DFT results

compound; symmetry; case; theory; surface energy [J/m²]
Bi5Ba4As2; P2/m; (100) surface; r²SCAN+rVV10; 0.48
Y5Ge4Se14; P1; (010) surface; r²SCAN+rVV10; 0.49
Ru2AcGe2; I4/mmm; (001) surface; PBEsol; 1.23
MoWO6; Pc; (010) surface; r2SCAN; 0.39
LaSiAsO6; P312; (11-22) surface; r2SCAN; 1.05
dibismuth trimolybdenum dodecaoxide; Pba2; (111) surface; r2SCAN; 0.32
ZrGe8Si3Se24; P1; (211) surface; r²SCAN+rVV10; 0.52
Zr9Sn2C6Sb2; P2/m; (001) surface; r2SCAN; 0.13